lone Pt adatom at a step of Nb(110) whose edge runs along a close-packed row / transition-state theory on r2SCAN+rVV10 with PBEsol's prefactor (remark: this method missed its lab check on barriers; the program warned about an electronic state; the slab's magnetism may be an artefact; the prefactor is assumed, and may be tenfold off) / rate constant k(25 °C) per path for descent of the step by the exchange mechanism 440 s⁻¹ / rate constant k(100 °C) per path for descent of the step by the exchange mechanism 34000 s⁻¹ / rate constant k(250 °C) per path for descent of the step by the exchange mechanism 4.9e+06 s⁻¹ / rate constant k(400 °C) per path for descent of the step by the exchange mechanism 7.6e+07 s⁻¹